CsMg4PAs2 in No. 123, biaxial ε∥ = -1%, (100) plane by HSE06 => lowest optical phonon at the zone centre (negative if imaginary) 42.10 cm⁻¹
CaCu in No. 63 by PBEsol => lowest optical phonon at the zone centre (negative if imaginary) 121.4 cm⁻¹, electron-phonon coupling constant λ 0.188, electrons' mean free path at 300 K 16.43 nm
C3S2 (tricarbon disulfide) in No. 64, pressure: 2 GPa by LDA => lowest optical phonon at the zone centre (negative if imaginary) 43.58 cm⁻¹
Li2AlIrO4 in No. 10, +2% (100) biaxial strain, out-of-plane dimension fixed by r2SCAN => lowest optical phonon at the zone centre (negative if imaginary) 97.08 cm⁻¹, mean electronic relative permittivity 4.186, long-wavelength refractive index (mean over directions) 2.046
TlPbI3 in I4/mcm by LDA => lowest optical phonon at the zone centre (negative if imaginary) -37.65 cm⁻¹
Hf2VS3Te3 in No. 156, using the Hf2NbS3Te3 cell parameters by rVV10 => lowest optical phonon at the zone centre (negative if imaginary) 16.60 cm⁻¹
MoP (molybdenum monophosphide) in No. 187 by HSE06 => lowest optical phonon at the zone centre (negative if imaginary) 420.0 cm⁻¹
Cr7Ge in Pm-3, +0.5% biaxial strain in the (001) plane by PBEsol => lowest optical phonon at the zone centre (negative if imaginary) 159.9 cm⁻¹
Be2ZnSe2Te in No. 119 by PET-OMat-S (machine-learned potential) => lowest optical phonon at the zone centre (negative if imaginary) 80.11 cm⁻¹
BaMgAu2Sn in No. 119 by r2SCAN => lowest optical phonon at the zone centre (negative if imaginary) 54.12 cm⁻¹
GeSb2SeTe3 in R3m by LDA => lowest optical phonon at the zone centre (negative if imaginary) 41.62 cm⁻¹
PbTe in P63/mmc, -2.4% biaxial strain in the (11-20) plane by rev-vdW-DF2 => lowest optical phonon at the zone centre (negative if imaginary) 14.72 cm⁻¹
Pb4ZnS4Te in No. 44 by LDA => lowest optical phonon at the zone centre (negative if imaginary) -53.96 cm⁻¹
Nb8AsP7 in Cmm2 by MACE-MPA-0 (machine-learned potential) => lowest optical phonon at the zone centre (negative if imaginary) 82.99 cm⁻¹
GeBi2SeTe3 in No. 160, biaxial ε∥ = +3.6%, (11-20) plane by rVV10 => lowest optical phonon at the zone centre (negative if imaginary) 19.91 cm⁻¹
C2INO in No. 2, pressure: 2 GPa by rVV10 => lowest optical phonon at the zone centre (negative if imaginary) 42.15 cm⁻¹